DFT results

Crystal; Symmetry; Theory; Birefringence within the layers
ScOI; Pmmn; derived from perturbation theory for the dielectric response (r2SCAN); 0.354
Mg(SCN)2; C2/m; derived from perturbation theory for the dielectric response (r2SCAN); 0.401
monoclinic Mg(ClO2)2; P21/c, #14; derived from perturbation theory for the dielectric response (r2SCAN); 0.227
monoclinic BiSeI; C2/m, #12; derived from perturbation theory for the dielectric response (r2SCAN); 0.150